DFT results

Compound & Space group & System & Functional & Result \\
\hline
Au2MnSiSe4 & I-42m & - & r²SCAN & maximum spin magnetic moment on a single atom 4.387 μB \\
RaCrS2 & P4/nmm & ε_biax = +4.5% in the (001) plane & HSE & maximum spin magnetic moment on a single atom 3.457 μB \\
ordered Sr0.5Ca0.5CuF4 & I422 & keeping the SrCaAg2F8 lattice & r²SCAN & maximum spin magnetic moment on a single atom 0.755 μB \\
K2NaSmCl6 & Fm-3m & - & PBEsol+SOC & maximum spin magnetic moment on a single atom 4.970 μB; maximum on-site orbital magnetic moment (absolute value) 2.430 μB \\